Calculated properties

formula; system; functional; result
gaseous Sr(allyl)2⁻; doublet, anion of: bis(allyl)strontium; ωB97X-D3(BJ); "shortest Sr-C distance (center to ligand) 2.748 Å; longest Sr-C distance (center to ligand) 2.787 Å; allyl-Sr-allyl angle 115 degrees"
gaseous Sr(dmp)2; dmp: 3-dimethylaminopropyl; PBE0-D3(BJ); "shortest Sr-C distance (centre to ligand) 2.569 Å; longest Sr-C distance (centre to ligand) 2.581 Å; shortest Sr-N distance (centre to ligand) 2.684 Å; longest Sr-N distance (centre to ligand) 2.701 Å; intrinsic atomic orbital charge on the central Sr 1.65 e; Bader charge on the central Sr 1.49 e"